Crystal & Space group & Functional & Energy of mixing from PtS and PtSe in the P42/m structure [meV/atom] \\
\hline
ordered PtSe$_{0.75}$S$_{0.25}$ & P$\bar{1}$ & DFT-HSE06 & 5.173 \\